Relaxed structures from a DFT study of these cases:
- the reaction Mg(tfac)* + F* + Htfac(g) → Mg(tfac)2* + HF(g) (tfac = trifluoroacetylacetonate) at a top Mg atom (originally bonded to 5 F) on MgF2(110)
- the reaction Mg(tfac)2* → Mg vacancy + Mg(tfac)2(g) (tfac = trifluoroacetylacetonate) at a top Mg atom (originally bonded to 5 F) on MgF2(110)
- the reaction Mg* + 2 F* → Mg vacancy + MgF2(g) at a top Mg atom (originally bonded to 5 F) on MgF2(110)
- the reaction Mg* + 2 F* + 2 Htfac(g) → Mg vacancy + Mg(tfac)2(g) + 2 HF(g) (tfac = trifluoroacetylacetonate) at a top Mg atom (originally bonded to 5 F) on MgF2(110)
- the vacancy left by removing a top Mg atom (originally bonded to 5 F) and 2 F on MgF2(110)
- the etch reaction MgF2(s) + 2 Htfac(g) → Mg(tfac)2(g) + 2 HF(g) (tfac = trifluoroacetylacetonate) of bulk MgF2 (P42/mnm)
- a top Mg atom (originally bonded to 5 F) carrying 1 tfac (the surface has 1 F fewer; tfac = trifluoroacetylacetonate) on MgF2(110)
- a top Mg atom (originally bonded to 5 F) carrying 2 tfac (the surface has 2 F fewer; tfac = trifluoroacetylacetonate) on MgF2(110)

They can include metastable forms and reference structures, such as a clean host or a free molecule. Learned potentials proposed many of the starting structures, and made any amorphous part.

A slab (C10F100H8Mg48O4), relaxed in r2SCAN+rVV10 with the first 40 atoms held:
170
Lattice="13.0206 0 0 6.5103 12.1487 0 0 0 30" pbc="T T F"
F 0.002 -0.001 6
F 6.512 -0.001 6
F 6.512 3.036 6
F 13.023 3.036 6
F 6.512 6.074 6
F 13.022 6.073 6
F 6.512 9.111 6
F 13.022 9.111 6
Mg 6.51 1.518 7.135
Mg 13.02 1.518 7.135
Mg 6.51 4.555 7.135
Mg 13.02 4.555 7.135
Mg 6.51 7.592 7.135
Mg 13.02 7.592 7.135
Mg 6.51 10.629 7.135
Mg 13.02 10.629 7.135
F 2.028 1.517 7.167
F 4.482 1.518 7.162
F 8.538 1.517 7.167
F 10.992 1.518 7.162
F 4.481 4.555 7.162
F 8.538 4.554 7.167
F 10.992 4.554 7.162
F 15.048 4.555 7.167
F 4.481 7.592 7.163
F 8.538 7.591 7.167
F 10.992 7.591 7.162
F 15.048 7.592 7.167
F 8.538 10.629 7.167
F 10.992 10.629 7.162
F 15.048 10.629 7.167
F 17.503 10.629 7.162
Mg 3.255 -0.001 7.346
Mg 9.765 -0.001 7.346
Mg 3.255 3.036 7.346
Mg 9.765 3.036 7.346
Mg 3.255 6.074 7.346
Mg 9.765 6.073 7.346
Mg 9.765 9.11 7.346
Mg 16.275 9.111 7.346
F 13.018 0.003 8.526
F 6.513 3.016 8.532
F 13.015 3.027 8.547
F 6.516 6.079 8.54
F 13.022 6.068 8.544
F 6.512 9.115 8.535
F 13.022 9.127 8.531
F 6.514 -0.001 8.553
F 3.272 0.021 9.286
F 9.732 0.006 9.262
F 3.262 3.016 9.285
F 9.747 3.027 9.268
F 9.764 6.07 9.259
F 16.263 6.066 9.267
F 9.784 9.13 9.263
F 16.243 9.107 9.261
Mg 6.503 -0.001 10.512
Mg 9.758 1.525 10.544
F 11.709 1.51 10.518
Mg 13.013 3.034 10.522
Mg 6.502 3.069 10.473
F 11.708 4.539 10.504
F 5.228 4.579 10.495
F 7.816 4.568 10.482
Mg 9.761 4.554 10.543
Mg 6.512 6.091 10.522
Mg 13.019 6.057 10.525
F 5.212 7.605 10.517
F 7.818 7.608 10.505
Mg 9.766 7.593 10.525
F 11.715 7.577 10.472
F 14.304 7.588 10.52
Mg 6.507 9.111 10.505
Mg 13.008 9.083 10.473
F 7.81 10.627 10.508
Mg 16.266 10.624 10.522
F 18.22 10.624 10.475
Mg 6.506 12.135 10.472
F 1.281 1.511 10.563
Mg 3.251 1.519 10.648
F 5.242 1.506 10.607
F 7.792 1.507 10.583
Mg 3.262 4.548 10.602
F 14.307 4.534 10.559
Mg 16.269 7.587 10.569
Mg 9.767 10.645 10.56
F 11.741 10.637 10.564
F 14.292 10.637 10.589
F 9.729 3.034 11.847
F 9.776 6.074 11.818
F 16.268 6.095 11.812
F 9.805 9.102 11.813
F 16.249 9.16 11.813
F 16.249 12.145 11.805
F 3.364 3.044 11.853
F 9.821 12.093 11.88
F 6.601 3.145 12.434
F 12.92 9.028 12.44
F 19.444 12.068 12.424
F 12.863 3.042 12.526
F 6.608 6.106 12.499
F 12.897 6.059 12.498
F 6.521 9.107 12.479
F 13.036 12.14 12.696
F 1.968 1.578 13.433
F 14.968 4.538 13.633
Mg 13.042 1.443 13.701
Mg 6.472 1.705 13.67
F 4.546 4.587 13.678
Mg 9.775 6.077 13.733
F 4.507 7.622 13.73
F 14.962 7.64 13.677
Mg 9.757 9.133 13.723
Mg 12.976 10.454 13.704
Mg 16.286 12.126 13.704
Mg 9.752 3.032 13.784
Mg 16.237 6.055 13.791
Mg 16.247 9.062 13.753
Mg 6.475 10.577 13.844
F 8.502 10.603 13.843
Mg 3.136 0.069 13.894
F 4.548 1.462 13.906
F 10.975 1.509 13.851
Mg 3.243 3.074 13.908
Mg 13.039 4.534 13.892
Mg 6.489 4.635 13.912
F 8.541 4.562 13.948
Mg 13.014 7.527 13.923
Mg 6.492 7.604 13.903
F 8.543 7.601 13.909
F 17.45 10.593 13.901
F 8.477 1.457 13.977
F 11.002 4.532 13.963
F 10.988 7.61 13.953
F 11.015 10.674 14.008
F 14.963 10.673 13.957
F 19.417 12.129 14.923
F 6.535 3.027 14.997
F 13.021 9.123 15.016
F 13.023 6.025 15.052
F 6.498 6.115 15.08
F 6.52 9.123 15.054
O 13.244 2.849 15.163
O 2.485 0.624 15.74
O 16.097 6.269 15.707
O 3.401 3.434 15.835
C 13.112 2.492 16.398
F 10.768 2.841 16.357
F 16.934 8.545 16.562
C 1.728 0.552 16.723
C 3.743 6.169 16.762
C 4.033 3.714 16.883
F 11.999 4.503 17.012
C 13.774 1.543 17.129
C 11.911 3.179 17.063
H 7.579 10.748 17.127
H 5.67 2.424 17.169
C 4.203 5.025 17.39
C 17.043 7.523 17.449
H 4.113 1.677 17.531
H 9.283 11.016 17.524
C 4.695 2.591 17.635
C 8.289 11.46 17.566
F 5.239 7.602 17.996
H 13.379 1.388 18.122
F 11.684 2.821 18.325
H 4.773 5.144 18.301
F 16.145 7.765 18.422
H 7.991 11.631 18.599
H 4.852 2.828 18.686

A slab (C10F100H8Mg48O4), relaxed in r2SCAN+rVV10 with the first 40 atoms held:
170
Lattice="13.0206 0 0 6.5103 12.1487 0 0 0 30" pbc="T T F"
F 0.002 -0.001 6
F 6.512 -0.001 6
F 6.512 3.036 6
F 13.023 3.036 6
F 6.512 6.074 6
F 13.022 6.073 6
F 6.512 9.111 6
F 13.022 9.111 6
Mg 6.51 1.518 7.135
Mg 13.02 1.518 7.135
Mg 6.51 4.555 7.135
Mg 13.02 4.555 7.135
Mg 6.51 7.592 7.135
Mg 13.02 7.592 7.135
Mg 6.51 10.629 7.135
Mg 13.02 10.629 7.135
F 2.028 1.517 7.167
F 4.482 1.518 7.162
F 8.538 1.517 7.167
F 10.992 1.518 7.162
F 4.481 4.555 7.162
F 8.538 4.554 7.167
F 10.992 4.554 7.162
F 15.048 4.555 7.167
F 4.481 7.592 7.163
F 8.538 7.591 7.167
F 10.992 7.591 7.162
F 15.048 7.592 7.167
F 8.538 10.629 7.167
F 10.992 10.629 7.162
F 15.048 10.629 7.167
F 17.503 10.629 7.162
Mg 3.255 -0.001 7.346
Mg 9.765 -0.001 7.346
Mg 3.255 3.036 7.346
Mg 9.765 3.036 7.346
Mg 3.255 6.074 7.346
Mg 9.765 6.073 7.346
Mg 9.765 9.11 7.346
Mg 16.275 9.111 7.346
F 13.019 0.002 8.535
F 6.515 3.017 8.529
F 6.517 6.08 8.539
F 13.022 6.067 8.546
F 6.513 9.117 8.538
F 13.024 9.127 8.53
F 6.515 -0.001 8.553
F 13.016 3.028 8.553
F 3.268 0.021 9.283
F 3.26 3.016 9.282
F 9.744 3.028 9.261
F 9.764 6.072 9.257
F 16.26 6.067 9.265
F 9.778 9.129 9.262
F 16.242 9.112 9.264
F 16.241 12.147 9.263
Mg 9.756 1.519 10.528
F 11.707 1.513 10.516
Mg 13.011 3.03 10.538
Mg 6.501 3.07 10.468
F 11.708 4.535 10.51
F 5.226 4.579 10.488
F 7.816 4.57 10.478
Mg 9.761 4.557 10.532
Mg 6.509 6.093 10.521
Mg 13.018 6.056 10.528
F 5.21 7.608 10.512
F 7.816 7.609 10.509
Mg 9.766 7.592 10.526
F 11.714 7.574 10.468
F 14.303 7.587 10.52
Mg 6.506 9.114 10.511
Mg 13.008 9.081 10.473
F 7.807 10.633 10.526
Mg 16.268 10.625 10.535
F 18.22 10.628 10.485
Mg 13.011 12.146 10.513
Mg 19.523 12.14 10.492
F 1.28 1.512 10.574
Mg 3.25 1.521 10.642
F 5.242 1.508 10.601
F 7.791 1.505 10.58
Mg 3.26 4.547 10.597
F 14.304 4.53 10.568
Mg 16.268 7.593 10.569
Mg 9.765 10.643 10.556
F 11.74 10.635 10.555
F 14.294 10.638 10.596
F 9.755 0.009 11.814
F 3.36 3.043 11.849
F 9.731 3.027 11.821
F 9.777 6.069 11.816
F 16.271 6.096 11.8
F 9.807 9.1 11.808
F 16.253 9.162 11.825
F 9.827 12.095 11.866
F 6.602 3.151 12.425
F 12.917 9.024 12.436
F 6.596 6.109 12.496
F 12.89 6.053 12.502
F 6.507 9.112 12.485
F 19.416 12.094 12.457
F 12.846 3.024 12.56
F 13.029 12.135 12.686
F 1.97 1.57 13.447
F 14.96 4.539 13.613
Mg 6.463 1.704 13.654
Mg 9.716 3.035 13.732
F 4.539 4.587 13.669
Mg 9.778 6.075 13.732
F 4.5 7.616 13.738
F 14.953 7.641 13.657
Mg 9.75 9.13 13.717
Mg 12.979 10.449 13.7
Mg 16.293 12.133 13.716
Mg 13.052 1.452 13.774
Mg 16.226 6.055 13.765
Mg 16.245 9.061 13.775
F 8.496 10.599 13.807
Mg 3.152 0.057 13.866
F 4.549 1.468 13.88
F 8.464 1.458 13.941
Mg 3.238 3.074 13.906
Mg 13.033 4.526 13.908
Mg 6.478 4.637 13.908
F 8.527 4.569 13.928
Mg 13.008 7.522 13.924
Mg 6.488 7.607 13.904
F 8.539 7.596 13.902
F 10.984 7.612 13.946
Mg 6.475 10.587 13.861
F 17.45 10.598 13.919
F 10.957 1.54 13.961
F 10.984 4.508 13.957
F 11.018 10.662 13.988
F 14.965 10.681 13.959
F 6.537 3.024 14.986
F 13.029 9.12 15.012
F 19.434 12.126 14.973
F 12.967 6.02 15.057
F 6.493 6.115 15.079
F 6.523 9.122 15.06
O 13.348 2.868 15.213
O 2.571 0.516 15.716
O 16.026 6.248 15.673
O 3.407 3.438 15.833
C 13.441 2.633 16.481
F 16.806 8.567 16.453
C 1.828 0.5 16.715
C 3.679 6.19 16.726
F 11.569 4.067 16.756
C 4.022 3.747 16.885
H 5.601 2.377 17.133
H 7.612 10.713 17.063
C 1.009 1.599 17.16
C 12.729 3.689 17.342
C 4.165 5.069 17.374
C 16.954 7.568 17.374
F 13.495 4.773 17.476
H 9.296 10.934 17.557
C 8.311 11.404 17.55
H 4.039 1.764 17.675
C 4.682 2.643 17.663
F 5.155 7.695 17.895
H 13.78 1.559 18.211
H 4.729 5.214 18.285
F 16.064 7.821 18.348
F 12.415 3.259 18.574
H 7.961 11.574 18.566
H 4.936 2.94 18.678

A slab (C10F100H8Mg48O4), relaxed in r2SCAN+rVV10 with the first 40 atoms held:
170
Lattice="13.0206 0 0 6.5103 12.1487 0 0 0 30" pbc="T T F"
F 0.002 -0.001 6
F 6.512 -0.001 6
F 6.512 3.036 6
F 13.023 3.036 6
F 6.512 6.074 6
F 13.022 6.073 6
F 6.512 9.111 6
F 13.022 9.111 6
Mg 6.51 1.518 7.135
Mg 13.02 1.518 7.135
Mg 6.51 4.555 7.135
Mg 13.02 4.555 7.135
Mg 6.51 7.592 7.135
Mg 13.02 7.592 7.135
Mg 6.51 10.629 7.135
Mg 13.02 10.629 7.135
F 2.028 1.517 7.167
F 4.482 1.518 7.162
F 8.538 1.517 7.167
F 10.992 1.518 7.162
F 4.481 4.555 7.162
F 8.538 4.554 7.167
F 10.992 4.554 7.162
F 15.048 4.555 7.167
F 4.481 7.592 7.163
F 8.538 7.591 7.167
F 10.992 7.591 7.162
F 15.048 7.592 7.167
F 8.538 10.629 7.167
F 10.992 10.629 7.162
F 15.048 10.629 7.167
F 17.503 10.629 7.162
Mg 3.255 -0.001 7.346
Mg 9.765 -0.001 7.346
Mg 3.255 3.036 7.346
Mg 9.765 3.036 7.346
Mg 3.255 6.074 7.346
Mg 9.765 6.073 7.346
Mg 9.765 9.11 7.346
Mg 16.275 9.111 7.346
F 13.009 -0.001 8.548
F 6.517 3.033 8.547
F 13.011 3.022 8.54
F 6.519 6.072 8.541
F 13.011 6.076 8.54
F 6.51 9.124 8.526
F 13.028 12.144 8.547
F 13.015 9.117 8.55
F 3.221 0.024 9.275
F 3.235 3.037 9.261
F 9.79 3.032 9.264
F 3.252 6.056 9.284
F 9.78 6.064 9.255
F 9.753 9.135 9.257
F 16.284 9.095 9.268
F 16.303 12.144 9.259
Mg 6.5 0.006 10.528
F 5.214 1.508 10.519
F 7.813 1.509 10.53
Mg 9.762 1.52 10.531
Mg 6.498 3.028 10.528
Mg 13.043 3.061 10.488
F 7.823 4.534 10.523
F 5.228 4.553 10.544
Mg 9.774 4.551 10.548
F 11.73 4.561 10.535
F 14.308 4.57 10.516
Mg 6.519 6.056 10.516
Mg 13.037 6.095 10.507
F 5.218 7.571 10.513
F 7.818 7.585 10.47
Mg 9.769 7.6 10.507
F 11.721 7.602 10.518
F 14.315 7.626 10.536
Mg 6.507 9.076 10.464
Mg 13.01 9.126 10.534
F 11.712 10.645 10.519
F 14.313 10.641 10.549
Mg 16.271 10.609 10.527
F 18.245 10.619 10.544
Mg 9.76 10.656 10.538
Mg 19.514 12.139 10.502
F 1.26 1.492 10.592
F 11.734 1.527 10.589
Mg 3.25 1.559 10.596
Mg 3.261 4.515 10.647
Mg 16.276 7.569 10.59
F 7.789 10.632 10.575
F 3.25 0.001 11.848
F 3.216 2.999 11.836
F 9.786 3.017 11.833
F 9.753 6.098 11.788
F 9.768 9.117 11.795
F 16.327 9.149 11.836
F 16.288 12.14 11.783
F 16.245 6.067 11.856
F 6.546 8.998 12.427
F 6.452 0.024 12.531
F 6.547 3.005 12.508
F 13.043 3.121 12.502
F 6.615 6.068 12.495
F 13.04 6.113 12.485
F 12.935 9.165 12.518
F 19.44 12.101 12.583
Mg 12.995 1.631 13.671
Mg 9.788 6.085 13.692
F 15 7.646 13.689
Mg 9.798 9.121 13.7
Mg 6.524 10.454 13.659
Mg 16.23 12.122 13.672
Mg 3.228 0.062 13.76
Mg 9.795 3.034 13.767
F 4.575 4.616 13.829
F 11.047 4.581 13.751
Mg 13.103 4.651 13.831
Mg 16.243 6.068 13.821
F 4.544 7.6 13.765
Mg 16.296 9.079 13.797
F 11.055 1.411 13.872
Mg 6.467 1.535 13.922
F 8.562 1.508 13.893
Mg 6.548 4.554 13.864
F 8.585 4.564 13.903
Mg 6.521 7.531 13.913
F 8.559 7.612 13.918
F 11.011 7.602 13.896
Mg 13.043 7.632 13.916
F 8.487 10.573 13.87
Mg 13.007 10.647 13.938
F 15.05 10.619 13.88
F 17.568 10.692 13.937
F 15.071 4.45 14.021
F 10.955 10.675 13.967
F 1.65 0.996 14.193
F 4.342 1.609 14.172
Mg 3.558 3.327 14.894
F 6.594 3.053 15.044
F 13.001 6.086 15.046
F 6.488 9.135 15.001
F 6.525 0.024 15.073
O 12.739 3.047 15.143
F 6.612 6.042 15.073
F 13.012 9.132 15.08
O 16.111 6.284 15.776
F 10.14 2.94 15.91
F 16.424 9.005 15.937
O 2.24 2.551 16.181
C 12.489 3.143 16.4
O 4.464 3.998 16.519
F 10.862 4.89 16.539
C 11.055 3.587 16.74
C 3.745 6.751 16.743
C 16.388 8.199 17.088
C 1.719 2.67 17.296
H 7.133 4.381 17.309
C 5.076 4.767 17.288
C 13.334 2.945 17.453
C 4.692 6.12 17.519
F 15.141 8.283 17.532
F 10.677 3.295 17.976
C 6.29 4.241 17.993
F 17.191 8.807 17.956
H 6.192 3.17 18.165
H 3.489 2.067 18.326
H 5.221 6.688 18.27
C 2.548 2.567 18.541
H 12.944 3.051 18.454
H 2.772 3.585 18.877
H 6.501 4.772 18.92
H 2.008 2.066 19.344

A slab (C10F100H8Mg48O4), relaxed in r2SCAN+rVV10 with the first 40 atoms held:
170
Lattice="13.0206 0 0 6.5103 12.1487 0 0 0 30" pbc="T T F"
F 0.002 -0.001 6
F 6.512 -0.001 6
F 6.512 3.036 6
F 13.023 3.036 6
F 6.512 6.074 6
F 13.022 6.073 6
F 6.512 9.111 6
F 13.022 9.111 6
Mg 6.51 1.518 7.135
Mg 13.02 1.518 7.135
Mg 6.51 4.555 7.135
Mg 13.02 4.555 7.135
Mg 6.51 7.592 7.135
Mg 13.02 7.592 7.135
Mg 6.51 10.629 7.135
Mg 13.02 10.629 7.135
F 2.028 1.517 7.167
F 4.482 1.518 7.162
F 8.538 1.517 7.167
F 10.992 1.518 7.162
F 4.481 4.555 7.162
F 8.538 4.554 7.167
F 10.992 4.554 7.162
F 15.048 4.555 7.167
F 4.481 7.592 7.163
F 8.538 7.591 7.167
F 10.992 7.591 7.162
F 15.048 7.592 7.167
F 8.538 10.629 7.167
F 10.992 10.629 7.162
F 15.048 10.629 7.167
F 17.503 10.629 7.162
Mg 3.255 -0.001 7.346
Mg 9.765 -0.001 7.346
Mg 3.255 3.036 7.346
Mg 9.765 3.036 7.346
Mg 3.255 6.074 7.346
Mg 9.765 6.073 7.346
Mg 9.765 9.11 7.346
Mg 16.275 9.111 7.346
F 6.517 3.033 8.547
F 13.011 3.022 8.541
F 6.519 6.072 8.54
F 13.011 6.076 8.541
F 6.51 9.124 8.526
F 13.015 9.117 8.55
F 13.028 12.144 8.547
F 19.519 12.147 8.549
F 3.221 0.024 9.275
F 3.235 3.037 9.262
F 9.79 3.032 9.264
F 3.252 6.056 9.284
F 9.78 6.065 9.255
F 9.753 9.135 9.257
F 16.284 9.095 9.268
F 16.303 12.144 9.259
Mg 6.5 0.006 10.528
F 5.214 1.508 10.518
F 7.813 1.509 10.53
Mg 9.762 1.52 10.531
Mg 6.498 3.028 10.527
Mg 13.044 3.061 10.488
F 7.823 4.534 10.523
F 5.228 4.554 10.544
Mg 9.774 4.551 10.548
F 11.73 4.562 10.535
F 14.308 4.57 10.516
Mg 6.519 6.056 10.515
Mg 13.037 6.095 10.508
F 5.218 7.571 10.513
F 7.818 7.585 10.469
Mg 9.769 7.601 10.508
F 11.721 7.602 10.518
F 14.315 7.626 10.536
Mg 6.507 9.076 10.463
Mg 13.011 9.126 10.533
F 11.712 10.645 10.518
F 14.314 10.641 10.549
Mg 16.271 10.608 10.527
F 18.245 10.619 10.545
Mg 9.76 10.656 10.537
Mg 19.514 12.14 10.502
F 1.26 1.492 10.593
F 11.735 1.527 10.59
Mg 3.25 1.559 10.596
Mg 3.261 4.515 10.647
Mg 16.276 7.569 10.591
F 7.789 10.632 10.575
F 3.252 0.001 11.847
F 3.216 2.999 11.837
F 9.787 3.017 11.832
F 9.753 6.099 11.788
F 9.766 9.119 11.796
F 16.326 9.149 11.836
F 16.288 12.139 11.783
F 16.245 6.066 11.857
F 6.548 8.998 12.427
F 6.452 0.024 12.531
F 6.546 3.004 12.508
F 13.042 3.124 12.502
F 6.613 6.068 12.494
F 13.04 6.113 12.486
F 12.937 9.165 12.518
F 19.44 12.101 12.586
Mg 12.996 1.632 13.67
Mg 9.788 6.086 13.693
F 15.001 7.645 13.691
Mg 9.796 9.122 13.702
Mg 6.523 10.453 13.66
Mg 16.231 12.122 13.672
Mg 3.232 0.064 13.758
Mg 9.795 3.035 13.766
F 4.574 4.613 13.83
F 11.047 4.582 13.752
Mg 13.102 4.652 13.832
Mg 16.245 6.067 13.823
F 4.544 7.6 13.764
Mg 16.296 9.078 13.796
F 11.055 1.411 13.872
Mg 6.469 1.535 13.922
F 8.563 1.507 13.893
Mg 6.547 4.554 13.862
F 8.585 4.565 13.899
Mg 6.521 7.53 13.913
F 8.559 7.613 13.919
F 11.011 7.604 13.896
Mg 13.043 7.632 13.916
F 8.486 10.578 13.875
Mg 13.007 10.647 13.937
F 15.051 10.619 13.88
F 17.568 10.692 13.937
F 15.07 4.45 14.026
F 10.956 10.675 13.967
F 1.658 1.01 14.181
F 4.346 1.61 14.173
Mg 3.553 3.323 14.897
F 6.602 3.053 15.043
F 13.001 6.087 15.048
F 6.488 9.134 15.001
F 6.525 0.024 15.072
O 12.738 3.047 15.144
F 6.611 6.042 15.071
F 13.014 9.133 15.08
O 16.118 6.287 15.78
F 10.137 2.943 15.908
F 16.427 9.005 15.937
O 2.236 2.545 16.186
C 12.487 3.143 16.402
O 4.46 3.993 16.523
F 10.861 4.892 16.539
C 11.052 3.59 16.739
C 3.758 6.752 16.742
C 16.409 8.202 17.09
H 7.043 4.045 17.248
C 1.714 2.663 17.301
C 5.077 4.761 17.29
C 13.329 2.943 17.455
C 4.706 6.117 17.515
F 15.169 8.289 17.554
F 17.226 8.811 17.945
F 10.672 3.297 17.975
C 6.274 4.211 18.007
H 3.464 2.017 18.338
H 5.241 6.685 18.261
H 6.039 3.233 18.428
C 2.542 2.555 18.545
H 12.938 3.05 18.456
H 6.654 4.878 18.777
H 2.808 3.571 18.855
H 1.989 2.093 19.363

A slab (C10F100H8Mg48O4), relaxed in r2SCAN+rVV10 with the first 40 atoms held:
170
Lattice="13.0206 0 0 6.5103 12.1487 0 0 0 30" pbc="T T F"
F 0.002 -0.001 6
F 6.512 -0.001 6
F 6.512 3.036 6
F 13.023 3.036 6
F 6.512 6.074 6
F 13.022 6.073 6
F 6.512 9.111 6
F 13.022 9.111 6
Mg 6.51 1.518 7.135
Mg 13.02 1.518 7.135
Mg 6.51 4.555 7.135
Mg 13.02 4.555 7.135
Mg 6.51 7.592 7.135
Mg 13.02 7.592 7.135
Mg 6.51 10.629 7.135
Mg 13.02 10.629 7.135
F 2.028 1.517 7.167
F 4.482 1.518 7.162
F 8.538 1.517 7.167
F 10.992 1.518 7.162
F 4.481 4.555 7.162
F 8.538 4.554 7.167
F 10.992 4.554 7.162
F 15.048 4.555 7.167
F 4.481 7.592 7.163
F 8.538 7.591 7.167
F 10.992 7.591 7.162
F 15.048 7.592 7.167
F 8.538 10.629 7.167
F 10.992 10.629 7.162
F 15.048 10.629 7.167
F 17.503 10.629 7.162
Mg 3.255 -0.001 7.346
Mg 9.765 -0.001 7.346
Mg 3.255 3.036 7.346
Mg 9.765 3.036 7.346
Mg 3.255 6.074 7.346
Mg 9.765 6.073 7.346
Mg 9.765 9.11 7.346
Mg 16.275 9.111 7.346
F 6.499 0.001 8.543
F 13.012 0.005 8.546
F 6.5 3.034 8.543
F 6.499 6.071 8.544
F 13.009 6.063 8.538
F 6.499 9.116 8.545
F 13.009 9.115 8.543
F 13.01 3.035 8.552
F 9.8 6.071 9.249
F 3.273 0.021 9.275
F 3.269 3.045 9.296
F 9.804 3.032 9.252
F 3.267 6.044 9.28
F 9.786 9.128 9.252
F 16.306 9.1 9.259
F 16.312 12.142 9.255
Mg 6.529 0.001 10.516
F 1.302 1.52 10.524
F 7.828 1.514 10.478
Mg 9.778 1.51 10.514
Mg 6.527 3.037 10.513
Mg 13.038 3.029 10.522
F 7.827 4.556 10.475
Mg 9.777 4.556 10.512
Mg 6.519 6.072 10.519
Mg 13.035 6.085 10.494
F 7.823 7.592 10.473
Mg 9.773 7.597 10.506
F 11.728 7.603 10.521
F 14.322 7.6 10.486
Mg 6.524 9.105 10.522
Mg 13.035 9.119 10.52
F 7.818 10.629 10.497
Mg 9.771 10.645 10.54
F 14.334 10.635 10.486
Mg 16.291 10.62 10.527
Mg 6.536 12.142 10.515
Mg 3.269 1.535 10.591
F 5.229 1.516 10.573
F 11.739 1.511 10.575
Mg 3.259 4.537 10.648
F 5.225 4.546 10.583
F 11.737 4.542 10.566
F 14.311 4.545 10.558
F 5.226 7.592 10.557
Mg 16.281 7.576 10.56
F 11.728 10.642 10.557
F 18.253 10.639 10.566
F 9.767 0.008 11.802
F 9.751 3.033 11.783
F 9.771 6.073 11.784
F 16.228 6.095 11.844
F 9.738 9.098 11.782
F 16.258 9.133 11.798
F 3.185 -0.001 11.851
F 3.194 2.981 11.927
F 0.117 0.013 12.523
F 6.662 3.033 12.479
F 6.66 6.097 12.485
F 13.008 6.115 12.461
F 6.605 9.122 12.502
F 13.079 9.125 12.495
F 13.128 12.138 12.493
F 13.048 2.979 12.563
F 4.596 4.621 13.63
F 4.534 1.511 13.689
Mg 9.731 3.04 13.677
Mg 9.801 6.08 13.686
F 4.544 7.613 13.749
Mg 9.783 9.095 13.685
Mg 16.309 9.084 13.724
F 11.074 10.551 13.731
Mg 16.319 12.129 13.709
F 11.026 4.527 13.842
F 15.026 4.484 13.779
Mg 13.057 4.624 13.759
Mg 16.274 6.075 13.828
F 15.033 7.636 13.809
F 17.545 10.61 13.804
Mg 9.911 12.1 13.768
Mg 6.542 1.522 13.856
F 8.574 1.489 13.941
Mg 12.995 1.465 13.869
F 11.009 1.562 13.877
Mg 6.549 4.586 13.862
F 8.581 4.578 13.935
Mg 6.532 7.59 13.901
F 8.575 7.584 13.928
F 11.026 7.589 13.862
Mg 13.057 7.628 13.9
Mg 6.543 10.595 13.912
F 8.583 10.625 13.935
Mg 13.075 10.627 13.907
Mg 3.429 3.119 13.983
F 15.094 10.633 13.971
O 2.045 1.303 14.677
F 6.447 0.02 15.028
F 6.569 3.05 14.998
F 6.525 6.077 15.047
F 12.997 6.063 14.998
F 19.307 12.126 15.048
F 6.548 9.099 15.063
F 13.01 9.123 15.068
O 13.033 3.104 15.162
O 16.199 5.947 15.773
O 3.806 3.155 15.924
F 10.276 11.876 15.878
C 1.928 1.222 15.978
C 13.448 3.099 16.361
F 17.008 8.328 16.496
C 2.681 0.073 16.65
C 1.218 2.023 16.823
C 3.963 5.954 16.753
F 8.434 11.134 16.752
C 4.545 3.548 16.869
H 5.486 1.626 16.991
H 13.877 5.028 17.017
H 12.171 4.666 17.051
C 13.151 4.24 17.258
C 4.621 4.883 17.329
C 4.123 7.34 17.409
C 5.371 2.523 17.595
H 6.355 2.927 17.83
F 3.145 0.373 17.855
H 1.365 1.897 17.884
F 5.293 7.521 18.025
H 5.29 5.087 18.153
H 13.261 3.969 18.305
F 16.168 7.525 18.324
H 4.883 2.262 18.538
